DFT results

Q: What does r²SCAN+rVV10 give for Sc-substituted wurtzite AlN (50% cation-site substitution) ((0001) epitaxial film, biaxial strain of +2%, alloy modelled by one Al24Sc24N48 SQS, spatially uniform P reversal passing through hexagonal BN-like layers)?
A: The switched charge density along c divided by two (P_s) is 51.7 μC/cm2, the average displacement of the anions with respect to the cations is 0.471 Å and the average dynamical charge per anion along the switching path is -3.25 e.

Task: estimate the r²SCAN+rVV10 result for Mg-substituted wurtzite ZnO (50% cation-site substitution) ((0001) epitaxial film, biaxial strain of +1%, alloy modelled by one Zn24Mg24O48 SQS, spatially uniform P reversal passing through hexagonal BN-like layers).
Answer: switched charge density along c divided by two (P_s) 75.7 μC/cm2, average displacement of the anions with respect to the cations 1.100 Å and average dynamical charge per anion along the switching path -2.03 e